Simulation summary

formula, space group, system, theory, remark, result, measured
Cu6FeGeS8, F-43m, at 5 GPa, LDA, -, density of states within about 0.4 eV of the Fermi level 0.532 states/eV per atom; spin polarisation near the Fermi level 2.21 %, -
orthorhombic TiGeO4, #30, cell parameters taken from SnGeO4, GGA-PBE, -, static dielectric constant 53.1, -
CoCuAl5, Cm, -, r²SCAN, -, density 4.324 g/cm³; mean distance to the nearest neighbour 2.508 Å; lattice constant a 11.94 Å; lattice constant b 2.696 Å; lattice constant c 6.336 Å; β of the conventional cell 104.3 °, -
rhombohedral SrLi2Ga, #166, -, r²SCAN, -, formation energy -0.22 eV per atom, -
rhombohedral TaV2MoO6, #146, uniaxial strain ∥ [0001]: -1%, GGA-PBE, -, volume 10.6 Å³ per atom, -
trigonal Sn4CuAu3, #164, "(0001) in-plane biaxial strain of +2%, no out-of-plane cell relaxation", PBE+D3, doubtful: it includes the strain energy of another functional's geometry, energy relative to the unstrained cell 25.41 meV/atom, -
face-centered cubic palladium, -, -, PET-OMAD-S (machine-learned potential), -, shear modulus (Hill average) 32.35 GPa; Young's modulus (Hill average) 92.22 GPa; elastic constant C11 219.9 GPa; elastic constant C12 198.9 GPa; elastic constant C44 65.62 GPa, "shear modulus = 44.1 GPa (polycrystal, 293 K), Young's modulus = 124 GPa (fcc), C11 = 224 GPa (single crystal, 298 K), C12 = 176.04 GPa (fcc, single crystal, 300 K, adiabatic), C44 = 71.37 GPa (single crystal, 293 K, ultrasonic)"
cubic SnGe, #216, -, SevenNet-l3i5 (machine-learned potential), -, shear modulus (Hill average) 15.55 GPa; Young's modulus (Hill average) 42.62 GPa; elastic constant C11 73.64 GPa; elastic constant C12 45.32 GPa; elastic constant C44 16.56 GPa; Poisson's ratio (Hill average) 0.370, -
CrMnPGe, Cm, -2% uniaxial strain along [100], GGA-PBEsol, doubtful, volume 12.3 Å³ per atom, -
tetragonal PbTiO2Se, #123, -, vdW-DF-cx, -, formation energy -1.80 eV per atom, -
Cd2SSe, R-3m, -, GGA-PBEsol, -, density 6.679 g/cm³; mean distance to the nearest neighbour 2.736 Å; lattice constant a 3.891 Å; lattice constant c 19.10 Å; mean distance from the Cd site to its 6 nearest neighbours 2.754 Å, -
HfZrSn4S12, -, "isolated sheet, uniaxial strain εxx = +1%, x ∥ shortest lattice vector", PBE0@PBE, -, theoretical band gap 2.69 eV, -
rhombohedral Be3CdS2Se2, #160, -, PET-OMat-S (machine-learned potential), -, shear modulus (Hill average) 37.03 GPa; Young's modulus (Hill average) 93.62 GPa; elastic constant C11 109.4 GPa; elastic constant C12 33.22 GPa; elastic constant C13 38.33 GPa; elastic constant C33 170.3 GPa, -
Hf2Zr3CN4, I4mm, -, GGA-PBE, -, formation energy -1.62 eV per atom, -
orthorhombic YPb2TaO6, #38, uniaxial strain ∥ [010]: +1.5%, GGA-PBE, -, longest distance from Y to its first shell of neighbours 2.365 Å; mean transverse strain -0.335 %, -
tetragonal RhNiCu, #107, -, SCAN, -, density of states within about 0.2 eV of the Fermi level 0.866 states/eV per atom; mean Fermi velocity 3.782 10⁵ m/s; spin polarisation near the Fermi level -53.25 %; largest spin moment on one atom 0.872 μB, -